First-principles data

formula  system  functional  In 5p contribution to the orbital occupied by the extra electron in the fragmented anion [%]  In 5s contribution to the orbital occupied by the extra electron in the fragmented anion [%]  H 1s contribution to the orbital occupied by the extra electron in the fragmented anion [%]  ⟨r²⟩^(1/2) of the extra electron's orbital in the dissociated anion [Å]
gaseous InH3(PH3)  name: trihydrido(phosphine)indium  ωB97M-V//ωB97X-D3(BJ)  74  13  9  2.2